Computed values

compound; space group; system; theory; remark; result
otherwise clean Si(001)-2×1; -; band of the antisymmetric Si-H stretch of SiH2 bonded to Ge and Si (one mode per cell) at the reacting site before the step SiH2* → SiH* + H* (bridging neighbouring atoms of two dimers in one row (Si and Ge)), 2.4 nm² cell; rev-vdW-DF2; -; vibrational frequency in the harmonic approximation 2105 1/cm
α-quartz SiO2; -; H–As defect pair (H_i–As_Si), charge 0, C1 symmetry, local vibrational mode: the 3rd highest of 4, in a phonon gap; r²SCAN; its lab check passed, but had no case like this; "vibrational frequency in the harmonic approximation 920 1/cm; harmonic frequency with the defect's H replaced by D 916 1/cm"
ZnGaInO4; P2/m, no. 10; vacancy–Si defect pair (V_Ga–Si_Ga), Ga and Zn ordered in rows, charge -2, C1 symmetry, local vibrational mode: the 4th highest of 4, mainly a stretch of O-Si; r²SCAN; its lab check passed, but had no case like this; "vibrational frequency in the harmonic approximation 797 1/cm; wavenumber ν̃ in the harmonic approximation (Si-30 replacing Si-28 on the defect's Si site) 788 1/cm; ¹⁸O-labelled mode wavenumber in the harmonic approximation (label replacing one ¹⁶O at 1.68 Å from the Si of the defect) 771 1/cm"
hydroxylated (0001) surface of α-Al2O3 at a bridging OH coverage of 15.3 nm⁻²; -; "band of the O-H stretch of OH bonded to two Al (the lower in wavenumber of 2 such; one mode per cell) at the reacting site before the step O-H* + MoCl5 → O-MoCl4* + HCl, cell area 1.4 nm²"; PBEsol; such values missed their lab check in r2SCAN+rVV10; vibrational frequency in the harmonic approximation 3674 1/cm
ordered Hf0.5Zr0.5O2; Pc, no. 7; N interstitial, polar orthorhombic phase, Hf and Zr in alternate (001) planes, charge +3, C1 symmetry, local vibrational mode: the highest of 2; RPBE at r2SCAN's lattice; its lab check passed, but had no case like this; vibrational frequency in the harmonic approximation 986 1/cm
4H-SiC; P63mc; Al on Si's site next to interstitial H, 4H polytype, charge 0, Cs symmetry, local vibrational mode: the highest of 4, mainly a stretch of C-H; RPBE at r2SCAN's lattice; rough, as the stretch pulls hard on its neighbours; vibrational frequency in the harmonic approximation 2800 1/cm
wurtzite AlN; P63mc, no. 186; C interstitial, charge +4, C3v symmetry, local vibrational mode: the highest of 2, 2-fold degenerate; RPBE at r2SCAN's lattice; -; vibrational frequency in the harmonic approximation 1212 1/cm
β-Si3N4(0001) with 6.0 NH2 and 6.0 NH per nm²; -; "band of the antisymmetric N-H stretch of weakly hydrogen-bonded NH2 bonded to Si (the higher in wavenumber of 2 such; one mode per cell) at the reacting site after the step Mo(CO)6 → Mo(CO)5* + CO, 1.5 nm² cell"; rev-vdW-DF2; "such values missed their lab check in r2SCAN+rVV10; the product may have lower forms"; vibrational frequency in the harmonic approximation 3529 1/cm